r2SCAN+rVV10 predicts that polar orthorhombic (Pca21) HfO2 with Sr on 3.12% of the cation sites and compensating vacancies on 1.56% of the O sites ((111) film at -3% biaxial strain, one quasi-random Hf31SrO63 cell, uniform polarization reversal through the tetragonal structure) (remark: the tetragonal structure is no minimum here, so the path may pass by others) has a mean travel of the anions relative to the cations of 0.574 Å and an effective charge of an anion over its travel of -1.95 e.
r2SCAN on HSE06 geometries predicts that O on C's site next to P on Si's site in 4H-SiC in P63mc (4H polytype, charge +2, spin 1/2, on the hexagonal site of C and the quasi-cubic site of Si, about Cs symmetry, nucleus: Si with 4 C at 1.87 to 1.92 Å, 3.09 Å from the atom with the most spin, mean of 2 alike) (remark: the isotropic part lacks core polarization) has an isotropic ²⁹Si hyperfine coupling a of -12.8 MHz and an axial ²⁹Si hyperfine coupling b (A∥ = a + 2b) of -1.09 MHz.
CCSD(T)//ωB97X-D3(BJ) predicts that the gas-phase dissociative ionization e⁻ + Ta(NtBu)H2 → TaH2 + NtBu⁺ (rearranged) + 2 e⁻ (remark: not checked against measurements; a ground state's spin is unsure) has a thermochemical threshold energy at 0 K of 12.74 eV.
r2SCAN+rVV10 predicts that Hf(OiPr)4 adsorbed on bare β-Mo2N(001) (coverage 0.69 per nm², intact) (remark: the surface is metastable, as it has a lower form) has a shortest bond from adsorbate O to surface Mo of 2.15 Å, a largest change in Hf-O bond length on adsorption of 0.157 Å, a largest change in C-H bond length on adsorption of 0.016 Å and a largest change in C-O bond length on adsorption of 0.014 Å.